Crystal  Space group  Case  Method  Remark  Result
monoclinic AlB3N2P2  Cm, No. 8  -  rev-vdW-DF2  -  density ρ 3.059 g/cm3; avg. NN distance rNN 1.750 Å; a-axis length 11.30 Å; cell length b 3.047 Å; unit-cell parameter c 5.310 Å; β (conventional cell) 117.5 deg
trigonal Pb3Si5C4  P3m1, No. 156  -  LAK  doubtful: it includes the strain energy of another functional's geometry  ΔHf 0.83 eV atom⁻¹
CuAu-ordered GaAlAs2  P-4m2  -  DFT-PBE  -  relative energy vs. C222 ordering -0.075 meV per atom
cubic titanium vanadium carbide (TiVC2)  Fd-3m, No. 227  -  DFT-PBE  -  computed Eg 0.00 eV
cubic manganese tin carbide (Mn3SnC)  Pm-3m, No. 221  -  DFT (r2SCAN)  doubtful  ΔHf -0.08 eV atom⁻¹
monoclinic tantalum niobium nitride (TaNbN)  Cm, No. 8  -  DFT (LDA)  -  near-Fermi-level density of states (DOS, window half-width ≈ 0.2 eV) 0.375 states/eV per atom
rhombohedral ZrHf6C4N3  R3m, No. 160  -  DFT-PBEsol  -  computed Eg 0.00 eV
orthorhombic barium titanium tin oxide (Ba2TiSnO6)  Pmm2, No. 25  +1% (010) biaxial strain  DFT-PBE  -  volume 14.3 Å^3/atom